With r²SCAN, we obtain for tetragonal intermetallic TiVGa (P4/nmm, no. 129) an abs. cross section per particle volume (small sphere in water, 400–700 nm) of 12 μm²/μm³ and an abs. cross section per particle volume (small sphere in water, 700–1350 nm) of 3.8 μm²/μm³. Calculations on monoclinic WP4O12 (C2/c, no. 15) with r2SCAN+U yield a mean W spin moment together with the spin it induces in its surroundings of 2 Bohr magnetons. With HSE, we obtain for cubic potassium chromium fluoride (K3CrF6) (Fm-3m, no. 225) a calculated band-gap energy of 6.1 eV. With r²SCAN, we obtain for orthorhombic intermetallic Co4Ni3Pt (Pmma, no. 51) a net magnetization of 1.33 T and a spin polarization at EF of -59 %. Calculations on tetragonal AcZnAsO (P4/nmm, no. 129) with r2SCAN + SOC yield a spin splitting of the valence band of 0.00 meV, a k-linear spin-splitting coefficient of the valence band of 0.00 eV Å, a conduction band spin-splitting energy of 0.00 meV and a conduction band spin splitting parameter αc of 0.00 eV Å. With r²SCAN, we obtain for WNi5Cu2 (I4/mmm) a (ρλ)_max (worst transport axis) of 14.0 ×10⁻¹⁶ Ω m². Calculations on C12H16N2O5 (P-1) with HSE yield a calculated direct band gap of 4.49 eV and a calculated energy gap including spin-orbit interaction of 4.44 eV. Calculations on rhombohedral barium titanium ruthenium oxide (Ba4TiRu3O12) (R-3m, no. 166) with r²SCAN yield an electron density-of-states effective mass of 14 m_e, an effective conduction band density of states (300 K) of 1.4e+21 cm^-3, a ΔE to next CB (same spin) of 0.00 eV, an effective mass of holes of 4.1 m_e, a mh* (DOS) of 6.7 m_e and an effective valence band density of states (300 K) of 4.3e+20 cm^-3.